First-principles data

When a Pca2_1 HfO<sub>2</sub> (001) slab in vacuum (2 cation layers) (polar c axis, OH⁻ groups added to the positive face and H⁺ ions to the negative face, 1 of each per 26 Å² surface cell) is calculated with LDA on r²SCAN+rVV10 geometries (remark: not checked against measurements; it may have no barrier to the lower form; only metastable), the surface energy (mean of both faces, relative to the crystal and free H2O at 0 K) is 1.25 J/m² and the energy relative to the bulk monoclinic (P21/c) phase and free H2O at 0 K is 1074.1 meV per cation.

When a slab model of the orthorhombic Pbcn Hf<sub>0.5</sub>Zr<sub>0.5</sub>O<sub>2</sub> (010) surface (free-standing, 6 cation layers) (indices defined for lattice constants 4.9, 5.7, 5.2 Å, hafnium and zirconium occupying alternate planes, nothing adsorbed) is calculated with r²SCAN on r²SCAN+rVV10 geometries (remark: not checked against measurements; it may have no barrier to the lower form; only metastable), the surface energy (mean of both faces) is 1.42 J/m², the energy relative to the bulk monoclinic (P21/c) phase is 489.1 meV per cation and the magnitude of the difference between its faces' vacuum levels is 0.32 eV.

When an unsupported (110) slab of rutile TiO<sub>2</sub> (space group P42/mnm) containing 4 cation layers (2×1 cell, 3 O replaced by 2 N, done 1 times on each face per 38 Å²) is calculated with r²SCAN on r²SCAN+rVV10 geometries (remark: not checked against measurements), the surface energy (mean of both faces, relative to the crystal and free NH3 and H2O at 0 K) is 2.65 J/m², the energy change from the bare film (per 3 O replaced by 2 N, taking up NH3 and giving off H2O, negative if favorable) is 4.892 eV and the magnitude of the difference between its faces' vacuum levels is 0.00 eV.

When an isolated slab with 2 metal-atom layers built from bulk P42/nmc ZrO<sub>2</sub> in the (001) orientation (2 adsorbed H<sub>2</sub>O per face per 26 Å² surface unit cell, indices based on a 3.6 × 3.6 × 5.2 Å unit cell) is calculated with LDA on r²SCAN+rVV10 geometries (remark: the same calculation in r2SCAN+rVV10 missed its lab check; it may have no barrier to the lower form; only metastable), the surface energy (mean of both faces, relative to the crystal and free H2O at 0 K) is -0.49 J/m².

When the (2-1-10) surface plane of Co (P6<sub>3</sub>/mmc) (miscut from (10-10), no reconstruction, short first interlayer spacing on the terrace, second-lowest-energy step-edge termination (PBEsol), minimum coordination number 5 at Co) is calculated with LDA on rescaled PBEsol geometries (remark: not checked against measurements), the surface energy is 3.69 J/m². Experiment gives Co (phase not stated) a mean surface energy of 2.282 J/m² (high temperature, printed temperature unit doubtful).

When a free-standing (111) film of 5 cation layers cut from cubic (fluorite, Fm-3m) CeO2 (in-plane lattice relaxed, with areas as cut, bare) is calculated with PBEsol on r²SCAN+rVV10 geometries (remark: not checked against measurements), the surface energy (mean of both faces) is 0.74 J/m², the energy relative to the bulk cubic (fluorite, Fm-3m) phase is 235.0 meV per cation and the magnitude of the difference between its faces' vacuum levels is 0.01 eV.

We ran r²SCAN on r²SCAN+rVV10 geometries on an unsupported (0001) nanosheet of 10 cation layers taken from the wurtzite polymorph of ZnO (P6_3mc) (2×2 cell, adsorbates: OH⁻ (positive face) and H⁺ (negative face), coverage 2 per 36 Å² on each face) (remark: not checked against measurements) and found that its surface energy (mean of both faces, relative to the crystal and free H2O at 0 K) is 0.49 J/m², its energy relative to the bulk wurtzite (P63mc) phase and free H2O at 0 K is 55.2 meV per cation and its energy change from the bare film (per pair of charges put on the faces, taking up H2O, negative if favorable) is -3.427 eV.

When a substrate-free film of 8 cation planes cut parallel to (100) from a halite-type AlN crystal (Fm-3m) (2×2 slab model with a 32 Å² cross section, 2 H<sub>2</sub>O added to each of its two faces) is calculated with one-shot HSE06 on r²SCAN+rVV10 orbitals and geometries (remark: the same calculation in r2SCAN+rVV10 missed its lab check; it may have no barrier to the lower form; only metastable), the surface energy (mean of both faces, relative to the crystal and free H2O at 0 K) is -0.53 J/m² and the energy change from the bare film (per H2O taken up, negative if favorable) is -2.043 eV.

When an unsupported (10-10)-oriented slab of 4 cation layers from the P-3m1 hexagonal polymorph of La<sub>2</sub>O<sub>3</sub> (5 H<sub>2</sub>O adsorbed per side per 48 Å², (2×1) surface unit cell, indices of the 3.9 × 3.9 × 6.1 Å bulk cell) is calculated with r²SCAN on r²SCAN+rVV10 geometries (remark: the same calculation in r2SCAN+rVV10 missed its lab check), the surface energy (mean of both faces, relative to the crystal and free H2O at 0 K) is -1.10 J/m².

We ran r²SCAN+rVV10 on rescaled PBEsol geometries on the (354) surface plane of Pt (Fm-3m) (unreconstructed (111) vicinal) (remark: not checked against measurements) and found that its surface energy is 2.18 J/m². Measurements on Pt (Fm-3m) find a mean surface energy of 2.28 J/m² (at the melting point).